| compound | symmetry | case | method | result |
|---|---|---|---|---|
| In2TiO5 | Cmcm | neutral Ti vacancy, 32-atom cell | LDA | calculated energy gap between occupied and unoccupied states 0.551 eV |
| monoclinic TeSePtS<sub>6</sub> | Cm, no. 8 | - | AK13 | electron effective mass 0.97 m_0 |